At the r2SCAN meta-GGA level, an In atom (bonded to 6 O; to 5 O without the defect; 3.64 Å from the defect) at interstitial H (charge -1; as H on metal; nearest metals In at 1.8 Å, In at 2.2 Å, In at 2.8 Å, Ga at 3.6 Å and In at 3.6 Å) in In-Ga-Zn oxide (amorphous, 3:1:1 metal atomic ratio) (remark: such values missed their lab check, which had only other elements; a learned potential made the glass; the structure isn't a minimum in HSE06; usually not the lowest form at this charge; includes a lasting rearrangement of the glass) shows a C_Q (e²qQ/h) of ¹¹⁵In of -249 MHz and a η_Q of 0.66.
According to HSE06 on r²SCAN geometries, an In atom (bonded to 6 O; to 5 O without the defect; 2.40 Å from the defect) at interstitial H (charge -1; as a hydroxyl; nearest metals Ga at 2.4 Å, In at 2.4 Å, In at 2.5 Å, In at 2.7 Å and In at 3.5 Å) in amorphous In-Ga oxide (In:Ga = 3:1) (remark: such values missed their lab check, which had only other elements; a learned potential made the glass; metals trap two of the electrons, and in HSE06 such forms are almost never as stable as charge +1; includes a lasting rearrangement of the glass) has a C_Q (e²qQ/h) of ¹¹⁵In of 255 MHz.
At the r2SCAN meta-GGA level, an In atom (bonded to 6 O; 3.69 Å from the defect) at an O vacancy holding one H (charge +1; as H on metal; the missing O was bonded to 1 In, 2 Ga and 1 Zn; nearest metals Ga at 1.9 Å, In at 2.4 Å, Zn at 2.5 Å, Ga at 2.6 Å and Ga at 3.5 Å) in In-Ga-Zn oxide (amorphous, 3:2:1 metal atomic ratio) (remark: such values missed their lab check, which had only other elements; a learned potential made the glass) shows a C_Q (e²qQ/h) of ¹¹⁵In of -101 MHz and a η_Q of 0.51.
At the HSE06 on r²SCAN geometries level, an In atom (bonded to 5 O; 2.29 Å from the defect) at an O vacancy (charge +2; the missing O was bonded to 3 In; nearest metals In at 2.3 Å, In at 2.6 Å, Ga at 2.9 Å, In at 3.3 Å and Ga at 3.4 Å) in In-Ga-O in the amorphous phase (In:Ga at. ratio 2:1) (remark: such values missed their lab check, which had only other elements; a learned potential made the glass) shows a C_Q (e²qQ/h) of ¹¹⁵In of 257 MHz.
According to r2SCAN meta-GGA, an In atom (with a share of the trapped electrons; neighbours O at 2.07, 2.11 and 2.15 Å; nearest metal In at 2.94 Å; 3.76 Å from the defect) at an O vacancy holding one H (charge -1; as H on metal; the missing O was bonded to 3 In and 1 Zn; nearest metals In at 1.8 Å, In at 2.3 Å, Zn at 2.7 Å, In at 3.7 Å and In at 3.8 Å) in In-Zn-O in the amorphous phase (In:Zn at. ratio 2:1) (remark: such values missed their lab check, which had only other elements; a learned potential made the glass; it may ionize in a larger cell; metals trap two of the electrons, and in HSE06 such forms are almost never as stable as charge +1) has a C_Q (e²qQ/h) of ¹¹⁵In of -199 MHz and a η_Q of 0.78.
At the r2SCAN meta-GGA level, an In atom (neighbours O at 2.14, 2.14, 2.16, 2.18 and 2.34 Å; H at 2.04 Å; nearest metal In at 3.14 Å; 2.04 Å from the defect) at an O vacancy holding one H (charge +1; as H on metal; the missing O was bonded to 4 In; nearest metals In at 2.2 Å, In at 2.3 Å, In at 2.3 Å, In at 2.6 Å and In at 3.9 Å) in amorphous In₂O₃ (remark: such values missed their lab check, which had only other elements; a learned potential made the glass) shows a C_Q (e²qQ/h) of ¹¹⁵In of 111 MHz and a η_Q of 0.71.
According to LAK on r²SCAN geometries, an In atom (bonded to 5 O and 1 H; to 6 O without the defect; 2.22 Å from the defect) at an O vacancy holding two H (charge +2; as one H on metal and a hydroxyl; the missing O was bonded to 2 In and 1 Ga; nearest metals Ga at 1.8 Å, In at 2.3 Å, In at 2.9 Å, In at 3.7 Å and Ga at 3.7 Å) in In-Ga-O in the amorphous phase (In:Ga at. ratio 1:1) (remark: such values missed their lab check, which had only other elements; a learned potential made the glass) has a C_Q (e²qQ/h) of ¹¹⁵In of -295 MHz.
At the HSE06 on r²SCAN geometries level, an In atom (bonded to 5 O; 3.67 Å from the defect) at interstitial H (charge -1; as H on metal; nearest metals In at 1.8 Å, Ga at 2.3 Å, In at 2.9 Å, In at 2.9 Å and In at 3.7 Å) in In-Ga-Zn oxide (amorphous, 10:1:1 metal atomic ratio) (remark: such values missed their lab check, which had only other elements; a learned potential made the glass; usually not the lowest form at this charge; the sign means little, as η is near 1) shows a C_Q (e²qQ/h) of ¹¹⁵In of 142 MHz.
At the r2SCAN meta-GGA level, an In atom (bonded to 6 O; 3.40 Å from the defect) at interstitial H (charge -1; as a hydroxyl; nearest metals Zn at 2.3 Å, In at 2.6 Å, In at 2.6 Å, Zn at 2.9 Å and In at 3.0 Å) in In-Ga-Zn oxide (amorphous, 4:1:1 metal atomic ratio) (remark: such values missed their lab check, which had only other elements; a learned potential made the glass; it may ionize in a larger cell; metals trap two of the electrons, and in HSE06 such forms are almost never as stable as charge +1) shows a C_Q (e²qQ/h) of ¹¹⁵In of -187 MHz and a η_Q of 0.52.